[LAK on r2SCAN geometries] non-crystalline InGaZnO₄, In atom (neighbours O at 2.04, 2.09, 2.09 and 2.60 Å; nearest metal Ga at 3.20 Å; 1.72 Å from the defect) at an O vacancy (charge +1; the missing O was bonded to 2 In and 1 Ga; nearest metals In at 1.7 Å, Ga at 1.9 Å, In at 2.3 Å, Ga at 3.7 Å and Ga at 3.7 Å) (remark: a learned potential made the glass; this form is never the stable one in HSE06): N_s↑ − N_s↓ in the atom's PAW sphere = 0.033 electrons, p spin population ρ_p inside the atom's PAW sphere = 0.057 electrons, atomic d spin population ρ_d within the PAW radius = 0.011 electrons
[r2SCAN+rVV10] 4-atom Mo cluster on TiN(111), with a full layer of O in the places of the next N, and H on one O in three, lowest-energy structure lying parallel to the surface (remark: an idealized termination): minimum Mo-Mo interatomic distance in the cluster = 2.26 angstrom, min. distance to a surface oxygen atom = 2.06 angstrom, net Bader charge of the cluster = 1.51 e, total Hirshfeld spin moment of the cluster = 1.8 Bohr magnetons, metal–support adhesion energy of the whole cluster, with the free cluster held in its adsorbed shape (positive if bound) = 3.58 eV
[rev-vdW-DF2] (1̄11) face of bare monoclinic HfO₂, ordered monolayer of the carboxylic acid C9H18O2 (R-COOH → RCOO* + H*, R = octyl, H* on a surface anion) (remark: not checked against measurements; a small difference, which magnifies errors): reaction energy per additional molecule as coverage goes from 2.29 to 4.58 nm⁻² (negative if favourable) = -2.1 eV
[r2SCAN-D4//ωB97X-D3(BJ)] gaseous Se(SiMe3), name: (trimethylsilyl)selenium (remark: not checked against measurements): VIE = 8.53 eV, adiabatic ionization energy = 8.39 eV, E(neutral) − E(anion) with both at the neutral equilibrium geometry = 2.18 eV, adiabatic electron affinity = 2.42 eV, first VDE of the corresponding monoanion = 2.60 eV
[RPBE] Si substituting for Mo at the Σ3 (111)[1-10] symmetric tilt grain boundary in bcc Mo, silicon at an areal density of one atom per 0.17 nm² of interface, tensile loading normal to the interface at 0 K, no transverse strain allowed, 30-site bicrystal with a minimum width of 4.5 Å and interfaces 14 Å apart (remark: not checked against measurements; usually a few % past an instability): theoretical tensile strength (peak normal stress) = 26.3 GPa
[r2SCAN+rVV10] 3-atom platinum cluster on oxygen-covered Ru(0001) (1/4 monolayer, hcp hollows, 2×2), lowest-energy structure lying parallel to the surface (remark: the program warned about an electronic state; the slab's magnetism may be an artefact): minimum Pt-Pt interatomic distance in the cluster = 2.56 angstrom, min. distance to a surface ruthenium atom = 2.54 angstrom, net Bader charge of the cluster = -0.62 e, total Hirshfeld spin moment of the cluster = 0.0 Bohr magnetons, metal–support adhesion energy of the whole cluster, with the free cluster held in its adsorbed shape (positive if bound) = 9.92 eV
[rev-vdW-DF2] elementary step acac* + H₂O₂* -> Hacac* + OOH* on the Ir(111) surface, Hacac: acetylacetone (enol), acac: acetylacetonate (remark: not checked against measurements): energy change of the surface reaction, each species adsorbed on its own = 0.07 eV
[PBE0-D3(BJ)/SMD//B3LYP-D4] acidic hydrolysis of Si(OSiH₃)(NH₂)₂-NHSiH₃ (a SiON cluster model) at the Si-N bond by H₃O⁺ in aqueous solution, associative attack at 1 molar etchant, with 3 more water molecules included explicitly (remark: this method missed its lab check; the change with temperature is unreliable; probably overstates the barrier, as another protonated group would leave first; ωB97M-V's Si-N barriers are far below those from measured etch rates): log10 of the Eyring rate constant per bond (s⁻¹) at 80 °C and 1 M etchant = 6.0, log10 of the Eyring rate constant per bond (s⁻¹) at 160 °C and 1 M etchant = 6.9
[rev-vdW-DF2] atomic C on Co(0001): adsorbate net charge from Bader charge analysis = -0.63 e, work-function difference between the surface with and without the adsorbate, one adsorbate per 0.85 nm² = 0.11 eV, highest harmonic vibrational frequency of the adsorbate = 573 cm-1
[PBEsol on HSE06 geometries] alpha-alumina, Ga_Al defect, charge -1, spin 1/2, about C3 symmetry, nucleus: Al with 6 O at 1.85 to 1.99 Å, 3.37 Å from the atom with the most spin, mean of 3 alike (remark: this charge is never the stable one): ²⁷Al quadrupolar coupling constant = -5.07 MHz, spin density integrated over the atom's Voronoi cell = 0.002 electrons
[ωB97M-V//ωB97X-D3(BJ)] gaseous IrOI, name: iodooxoiridium (remark: not checked against measurements; a ground state's spin is unsure; spin-contaminated): VIE = 9.46 eV, adiabatic ionization energy = 9.36 eV, adiabatic electron affinity = 2.78 eV
[optB88-vdW//r2SCAN+rVV10] amorphous SiO2 with 4.1 OH per nm², reaction O-H* + Hf(OiPr)4 → O-Hf(OiPr)3* + iPrOH (Hf(OiPr)4 = tetraisopropoxohafnium) at a full inhibitor layer of bis(dimethylamino)dimethylsilane (bound by SiMe2(NMe2)2 + H* → SiC4H12N* + C2H7N; 2.1 per nm²), 1.45 nm² cell (remark: not checked against measurements; one patch of a glass that a learned potential made; the slab has a lower form): adsorbed-product state energy with respect to the isolated reactants = -1.20 eV
[ωB97X-D3(BJ)] gaseous Ni(acac), name: (acetylacetonato)nickel: ZPE = 3.089 eV
[r2SCAN+rVV10] hydrogen-passivated Si(100)-2×1 surface with one hydrogen atom on each dimer atom, etch step (*Si)2(*SiH)SnF + HF(g) + H2O(g) → (*Si)2SnF2 + *SiH2 + H2O(g) (HF breaking the Sn-Si dimer bond, with H2O as the proton's relay; Sn in place of the reacting Si atom), 1.18 nm² slab model (remark: its k-points omit Γ, so the gap may be too wide): highest occupied level of the slab relative to the vacuum level before reaction = -5.59 eV, E_LUMO (slab, before reaction, vs. vacuum) = -3.97 eV, vacuum-referenced energy of the slab's highest occupied state after reaction and desorption of any volatile product = -5.71 eV
[rev-vdW-DF2] WBr4 adsorbed on W(110) (remark: this method missed its lab check; some starts fell apart, so it may be short-lived): adsorbate binding energy (negative = attractive) = -5.88 eV, formation energy, ΔE_form, using solid W, HBr gas and H₂ gas as references = -5.98 eV
[PBEsol + dilute-defect thermodynamics] Re2Al in I4/mmm, 0.2 at.% excess Al (remark: the same calculation in r2SCAN missed its lab check on diffusion in compounds; a lower path may exist): Q_eff for basal-plane diffusion via divacancies at 300 °C, E_f + E_m = 8.24 eV, effective activation energy for Al interstitial-mediated diffusion in the basal plane at 300 °C (formation + migration) = 6.62 eV, effective activation energy for Re interstitial-mediated diffusion in the basal plane at 300 °C (formation + migration) = 9.44 eV
[RPBE] regular network Ga-O bond near the interface of a-InGaZn₄O₇ with an a-HfO₂ overlayer, 2.1 Å into the amorphous InGaZn4O7 from interface 1, total charge 0, reaction: Ga-O + H2 → Ga-H + H-O (remark: one path at one site in one model; the products have a lower arrangement; not checked against measurements): final-state energy, E_FS, with the bare neutral site and H₂ in the gas phase as the energy zero = 1.75 eV
[CCSD(T)//PBE0-D3(BJ)] gas-phase reaction Sc(OEt)3 → ScH(OEt)2 + MeCHO (remark: not checked against measurements; the saddle lies below the separated products): ΔH^‡(298 K), single step = 148.4 kJ/mol
[HSE06 hybrid DFT] anatase (titanium dioxide), W_Ti defect (remark: spin-orbit coupling matters here, and is left out; less sure for a partly filled d or f shell; the host's gap is unsure): (+2/+1) defect level above the top of the valence band = 3.64 eV, (+2/+1) defect level below the bottom of the conduction band = 0.04 eV
[B2GP-PLYP-D3(BJ)//ωB97X-D3(BJ)] ReCl₂ + O channel of gas-phase ReOCl₂ dissociation (remark: not checked against measurements): bond dissociation energy at 0 K = 6.82 eV
[B3LYP-D4/C-PCM] Ti–N bond-breaking reaction of TiF₃-NH₂ (a cluster representing an oxidized titanium nitride surface) with F⁻ in water, 3 extra explicit H2O, [etchant] = 1 M, incoming ligand coordinates to the metal first (remark: this method missed its lab check; the metal has fewer neighbors than in many solids, so may react far more easily than its film; the metal may hold too few waters; ωB97M-V's barriers on metals are below measured ones): increase in Gibbs energy at 25 °C across the pair of points setting the barrier in ωB97M-V = 33.4 kJ/mol
[CCSD(T)//ωB97X-D3(BJ)] gaseous CrO2Me2, name: dimethyldioxochromium (remark: not checked against measurements; a large triples correction): E(neutral) − E(anion) with both at the neutral equilibrium geometry = 1.79 eV, first VDE of the corresponding monoanion = 2.64 eV
[r2SCAN meta-GGA] monoclinic zirconia in P2₁/c, Ag_Zr defect, q = -1 (remark: such values missed their lab check, which had only other elements): ΔE_B(Zr 3d) w.r.t. perfect bulk (initial-state approx., 1 atom, 3.0 Å from defect center) = -0.05 eV, ΔE_B(Zr 3d) w.r.t. perfect bulk (initial-state approx., 1 atom, 3.3 Å from defect center) = -0.08 eV, ΔE_B(Zr 3d) w.r.t. perfect bulk (initial-state approx., 1 atom, 3.5 Å from defect center) = -0.35 eV, mean Zr 3d BE shift vs. defect-free bulk in the initial-state approximation (2 atoms 3.6 Å from the defect centre, lower-valued of 2 groups at this distance) = -0.25 eV, Zr 3d BE(defective) − BE(pristine), initial state only, single atom, higher-valued of 2 kinds of site at 3.6 Å from the defect centre = -0.15 eV, ΔE_B(Zr 3d) w.r.t. perfect bulk (initial-state approx., 1 atom, 4.0 Å from defect center) = -0.47 eV
[r2SCAN+rVV10] amorphous MoO₃ with 4.1 OH/nm² (model of the native oxide on Mo), reaction Ru(tmm)(CO)3 → Ru(tmm)(CO)2* + CO (Ru(tmm)(CO)3 = tricarbonyl(trimethylenemethane)ruthenium) at a full inhibitor layer of acetic acid (bound by AcOH + OH* → C2H3O2* + H2O; 4.1 per nm²), slab cell with a surface area of 1.46 nm² (remark: not checked against measurements; a structure isn't fully relaxed; one patch of a glass that a learned potential made; the reference layer relaxed to a lower form): adsorbed-product state energy with respect to the isolated reactants = 0.55 eV, reaction energy from the separated reactants to the separated products = 0.73 eV